1. isolated Ta adatom on the bare TiN(100) surface: r2SCAN+rVV10 d_TS(ad–N), shortest, lowest-barrier hop 1.94 Å, vertical distance above the clean surface's outermost atom at the saddle of the minimum-barrier hop 1.73 Å, Bader charge in the transition state (TS) of the easiest hop 0.39 e, abs(m_s) of the adatom from Hirshfeld partitioning, saddle point of the lowest-barrier hop 0.31 μ_B
2. isolated H adatom on clean β-Si3N4(0001): r2SCAN+rVV10 (remark: the surface is metastable, as it has a lower form) d_TS(ad–N), shortest, lowest-barrier hop 1.52 Å, vertical distance above the clean surface's outermost atom at the saddle of the minimum-barrier hop 0.58 Å, Bader charge in the transition state (TS) of the easiest hop -0.18 e, abs(m_s) of the adatom from Hirshfeld partitioning, saddle point of the lowest-barrier hop 0.10 μ_B
3. a single Rh adatom on bare GaN(10-10): r2SCAN+rVV10 d(ad–N), shortest, most stable site 2.23 Å, adatom z coordinate at its ground-state site, with the clean surface's topmost atom at z = 0 1.49 Å, Bader partial charge at the energetically preferred site 0.10 e, absolute value of the Hirshfeld-projected spin moment on the adatom, most stable site 1.02 μ_B
4. isolated W adatom on the bare AlN(10-10) surface: r2SCAN+rVV10 d(ad–N), shortest, most stable site 2.07 Å, adatom z coordinate at its ground-state site, with the clean surface's topmost atom at z = 0 1.47 Å, Bader partial charge at the energetically preferred site 0.04 e, absolute value of the Hirshfeld-projected spin moment on the adatom, most stable site 2.04 μ_B
5. a single Al adatom on θ-TaN(0001), with a full layer of NH in the places of the next N: rev-vdW-DF2 (remark: an idealized termination) d(ad–N), shortest, most stable site 1.91 Å, adatom z coordinate at its ground-state site, with the clean surface's topmost atom at z = 0 0.13 Å, Bader partial charge at the energetically preferred site 1.58 e, absolute value of the Hirshfeld-projected spin moment on the adatom, most stable site 0.50 μ_B